Simulation summary

compound & symmetry & system & functional & remark & result \\
\hline
ZrCu2Sn & P63/mmc & Ta substituting for Zr, 1 in 8 & r2SCAN meta-GGA & - & density of states within about 0.4 eV of the Fermi level 0.369 states/eV per atom \\
trigonal Pt5S5Se3Te2 & P3m1, no. 156 & neutral H_i defect, 45-atom simulation cell, with respect to the elemental phases & r2SCAN meta-GGA & doubtful: it includes the strain energy of another functional's geometry & defect formation energy 0.72 eV \\
rhombohedral AlCo4Mn2Ge & R-3m, no. 166 & Mo_Mn defect, 1/8 substitution & DFT (PBEsol) & - & lattice constant a 4.009 Å; lattice constant c 19.64 Å; mean distance from the doped site to its 8 nearest neighbours 2.452 Å; change in volume per atom 1.626 % \\
Ti2CoZn & P4/mmm & (110) surface, 8.5 Å film & DFT (PBEsol) & - & surface energy 1.95 J/m² \\